* Hf3SnGe2Si2O16 (space group C2): DFT (PBEsol) mixing energy relative to Sn2GeSiO8 and Hf2GeSiO8 in the I-4 structure -2.789 meV atom⁻¹